Simulation summary

According to HSE06, Hf3LiAl2 intermetallic (No. 123) has a N(E) within ~0.2 eV of EF of 0.595 states/eV per atom.
At the PBEsol level, ZrScInAl (I4/mmm) shows a cell volume per atom of 20.0 Å^3/atom.
At the MEAM (force field) level, γ′-Pt3Al (-1.6% equibiaxial strain in (110)) shows a wavenumber of the lowest-lying optical phonon at the Brillouin zone centre (negative if imaginary) of 125.6 1/cm.
At the r2SCAN level, WRu2Ni (P4/mmm) shows a N(E) within ~0.2 eV of EF of 0.522 states/eV per atom and a Fermi-surface average of vF of 5.026 10⁵ m/s.
According to r2SCAN, TaMoAuPt intermetallic (No. 47) has a N(E) within ~0.2 eV of EF of 0.847 states/eV per atom and a Fermi-surface average of vF of 3.628 10⁵ m/s.
According to BLYP, Tl3In2I5 (C2/m) (remark: doubtful: it includes the strain energy of another functional's geometry) has a ΔEf of -0.75 eV/atom.
At the r2SCAN level, the chromium nickel platinum nitride Cr2NiPtN (No. 123) (remark: doubtful: the cell and its end members may not have kept one structure) shows an energy of mixing ΔE_mix (reference states: Ni3PtN and Cr3PtN, both in space group Pm-3m) of -168.2 meV per atom.
At the r2SCAN level, TaRh (P4/mmm) shows a calculated density of 15.09 g/cm3, an avg. NN distance rNN of 2.783 angstrom, a lattice parameter a of 2.857 angstrom, a unit cell dimension c of 3.827 angstrom and a ⟨d⟩ from the Rh site to its 12 NNs of 2.807 angstrom.